zinc sulfide (F-43m, no. 216), Zn-site Cu at a perfect (undissociated) screw dislocation, Burgers vector 1/2⟨110⟩, line along ⟨110⟩, core structure: shuffle set, in the middle of a six-membered ring, one defect per 15.2 Å of line by r2SCAN meta-GGA (remark: this method missed its lab check in Si) => defect–dislocation interaction energy, attraction counted as positive, Fermi energy 0.12 eV above the valence band edge 0.47 eV, defect–dislocation interaction energy, attraction counted as positive, Fermi energy 2.52 eV above the valence band edge 0.27 eV
amorphous form of Ga$_{2}$O$_{3}$, O atom (bonded to 3 Ga; 2.76 Å from the defect) at an O vacancy holding one H (charge -1; as H on metal; the missing O was bonded to 3 Ga; nearest metals Ga at 1.7 Å, Ga at 1.9 Å, Ga at 2.1 Å, Ga at 3.1 Å and Ga at 3.3 Å) by r2SCAN meta-GGA (remark: such values missed their lab check; a learned potential made the glass; metals trap two of the electrons; includes a lasting rearrangement of the glass) => ¹⁷O NMR quadrupolar coupling parameter C_Q 4.37 MHz, quadrupolar asymmetry parameter η$_{Q}$ 0.39
H interstitial in 4:1:1 (In:Ga:Sn) amorphous In-Ga-Sn oxide, 155-atom cell, configuration 3 by HSE06 (relaxed in HSE06) (remark: a learned potential made the glass; the activation energy is too high, to judge by measurements on In-Ga-Zn oxides; the highest saddle's energy is only estimated) => effective long-range hopping barrier with the deepest site as energy zero, charge +1 1.32 eV
uncovered (111) face of iridium, band of the bend of IrH bonded to 9 Ir (the lower in wavenumber of 2 such; one mode per cell) at the reacting site after the step H2O → OH* + H* (H2O dissociates at a bond to H), in-plane cell area of 1.0 nm² by r²SCAN+rVV10 (remark: not checked against measurements; the product may have lower forms) => out-of-plane IR intensity per cell 0.0 km/mol
reaction Al(acac)I* → Al(acac)* + I* on Al-terminated NiAl(100), acac: acetylacetonate by r²SCAN+rVV10//rev-vdW-DF2 (remark: the same calculation in rev-vdW-DF2 missed its lab check; close to its periodic image, so may depend on the cell's size) => forward activation barrier from the adsorbed reactant 0.54 eV
ordered Hf$_{0.5}$Zr$_{0.5}$O$_{2}$ (Pc, no. 7), $\mathrm{Ga_{Hf}}$-$\mathrm{La_{Zr}}$ pair, polar orthorhombic phase, Hf and Zr in alternate (001) planes, charge -1, spin 1/2, about C1 symmetry, nucleus: Hf with 7 O at 2.02 to 2.31 Å, 2.12 Å from the atom with the most spin by DD-PBE0 on HSE06 geometries (remark: this charge is never the stable one; the isotropic part lacks core polarization) => A$_{iso}$(¹⁷⁷Hf) -5.07 MHz, dipolar ¹⁷⁷Hf hyperfine coupling constant T (A∥ = a$_{iso}$ + 2T) 1.37 MHz
ferroelectric orthorhombic hafnium oxide, $\mathrm{Ta_{Hf}}$-$\mathrm{H_{i}}$ pair, charge -3, spin 1/2, about C1 symmetry, nucleus: H with 1 Ta at 1.79 Å and 2 Hf at 2.04 to 2.22 Å, part of the defect, 1.79 Å from the atom with the most spin by HSE06 hybrid DFT (remark: the electron may be partly the host's own) => ¹H isotropic hyperfine coupling constant -27.5 MHz, axial component b of the ¹H hyperfine tensor (with A∥ = a + 2b) -7.26 MHz, Voronoi atomic spin population ρ 0.065 electrons, site-projected net spin of s character (PAW sphere) -0.007 electrons, l = 1 component of the spin population in the atom's PAW sphere 0.003 electrons
decomposition of Si$_{2}$Cl$_{6}$* to SiCl$_{2}$SiCl$_{3}$* + Cl* over Ni/Si-terminated NiSi(111) in the presence of coadsorbed CH$_{2}$CHCH$_{2}$ (1.7 nm⁻²), in-plane cell area 1.16 nm² by rev-vdW-DF2 (remark: this method missed its lab check on clean surfaces' barriers) => forward activation barrier from the adsorbed reactant 0.66 eV, E$_{TS}$ relative to the gas-phase reactant 0.04 eV, TS energy shift, covered minus clean surface, gas-referenced 0.16 eV